Task: estimate the DFT (r2SCAN) result for PaSbO5 (C2/c, monoclinic).
Answer: K0 193 GPa

Q: What does DFT (r2SCAN) give for the (101) face of ScGe (scandium monogermanide) (Cmcm, orthorhombic)?
A: The vacuum work function is 4.10 eV.